DFT results

compound  symmetry  system  method  remark  result
GeSi8C  R3m  Pb substituting for Si (site 1 of 8), 1 in 32  DFT (r2SCAN)  -  substitutional energy 1.90 eV
Ga3B4P7  No. 119  substitutional tin on the boron site (Sn_B) (site 1 of 2), 12.5% Sn  hybrid DFT (HSE06)  -  calculated largest gap near EF 0.708 eV; calculated energy of the lowest unoccupied state relative to the highest occupied state 0.000 eV
NbRu2RhAl2  P4mm  (110) surface, 4.3 Å film  hybrid DFT (HSE06)  -  density of states within about 0.2 eV of the Fermi energy 0.504 states/eV per atom
InGaTe2  -  sheet  vdW-DF-cx  doubtful  ionization potential 5.31 eV
(100) BaCaPt surface  No. 129  11.8 Å film  DFT (r2SCAN)  -  specific surface energy 0.45 J/m^2
Mo3ReS6Te2  No. 1  substitutional arsenic on the sulfur site (As_S) (site 6 of 6), 1 in 12  vdW-DF-cx  doubtful: it includes the strain energy of another functional's geometry  substitutional energy 1.03 eV
(010) YScIn2N4 surface  No. 11  6.6 Å film  HISS  doubtful: it includes the strain energy of another functional's geometry  specific surface energy 2.17 J/m^2
Na2ZrTeO6  No. 148  -  SevenNet-l3i5+D3(BJ) (machine-learned potential)  -  lowest q = 0 optical phonon frequency ν_opt (minus sign if imaginary) 74.32 1/cm